Calculated properties

1. Sr2Sc2O5 [Ima2]: r²SCAN net moment 0.0 μB per atom
2. CoSc9Ga2Ta3Nb9O48 [P1]: r²SCAN bulk modulus 190 GPa
3. CsGdRu4Si4 [P4/mmm]: r²SCAN bulk modulus 65 GPa
4. Ba2PdI2 [P-3m1], (0001)-oriented surface: r2SCAN+rVV10 ionization potential 6.0 eV
5. C14 W2Co3Si, (11-20)-oriented surface: r²SCAN surface energy 2.9 J/m²
6. HfNbAl2 [I4/mmm]: r²SCAN shear modulus 67 GPa, Young's modulus 173 GPa
7. tistarite (titanium(III) oxide): r²SCAN bulk modulus 231 GPa [expt.: bulk modulus = 207.6 GPa (adiabatic)]
8. HfMnBi [P4/nmm]: r²SCAN volume 23 Å³ per atom
9. Li3FeO4 [P2/c]: r2SCAN+U density 3.57 g/cm³, energy above competing phases -17 meV/atom
10. MgZnO2 [Pmc21], oxygen monovacancy (V_O): the study of a defect in DD-RSH-CAM (with r2SCAN's lattice and size correction) anion vacancy's donor level below the conduction-band bottom, by DD-RSH-CAM 2.00 eV
11. Rb(HNO3)3(NO3) [P63]: r2SCAN+rVV10 net moment 0.0 μB per atom
12. BaGdCo3B3F [P4/nmm]: r2SCAN, for its lowest face surface energy 0.70 J/m², work function 2.18 eV
13. Hf2Zr2C3Bi2 [P-3m1]: r²SCAN density 9.97 g/cm³, cohesive energy 6.60 eV/atom, states at Fermi level 0.16 per eV per atom
14. InAl4N5 [Cmc21]: r²SCAN energy of formation -1.3 eV per atom
15. CaSm4CdNi2O12 [P-1]: the study of doping limits (r2SCAN, against HSE06's band edges) n-type doping limit below the conduction-band bottom 0.69 eV
16. YIn2(PO4)3 [Imma]: r²SCAN computed band gap 4.2 eV
17. HfZr3I4F12 [C2/m]: r²SCAN volume 22 Å³ per atom
18. Cs2W3O8F4 [C2], (001)-oriented surface: r²SCAN surface energy 0.2 J/m²
19. Zr2Re7N14 [Cmcm]: r²SCAN volume 12 Å³ per atom
20. mercury (Hg) [P4/mmm]: r²SCAN energy of formation 0.0 eV per atom
21. TiNb2B6 [P6/mmm]: r²SCAN bulk modulus 286 GPa
22. BiSnNb2S4 [P21/c], (100)-oriented surface: r2SCAN+rVV10 (remark: perhaps lowered by a distortion) surface energy 0.2 J/m²
23. Sr2Pt2Al [Immm]: PBEsol density 8.49 g/cm³, energy above competing phases 24 meV/atom, states at Fermi level 0.45 per eV per atom
24. Ca2Sn5Te8 [P4/mmm], (001)-oriented surface: r2SCAN+rVV10 surface energy 0.3 J/m²